Calculated properties

r²SCAN gives Pd3Cu2Ga in Cmmm, orthorhombic an imaginary dielectric function ε_2 (interband only) at 3 eV of 9.5 and an imaginary dielectric function ε_2 (interband only) at 5 eV of 5.2.
r2SCAN+U predicts that Ni2GaO4 in Fd-3m has an imaginary dielectric function ε_2 (interband only) at 0.5 eV of 21, an imaginary dielectric function ε_2 (interband only) at 0.75 eV of 9.8, an imaginary dielectric function ε_2 (interband only) at 1 eV of 4.5, an imaginary dielectric function ε_2 (interband only) at 1.25 eV of 1.1, an imaginary dielectric function ε_2 (interband only) at 1.5 eV of 5.8 and an imaginary dielectric function ε_2 (interband only) at 2 eV of 0.68.